monoclinic Li₄Sr₃SnPbN₆ (Cm) by MACE-MPA-0 (machine-learned potential) (remark: without LO-TO splitting) → highest zone-center phonon 632 cm⁻¹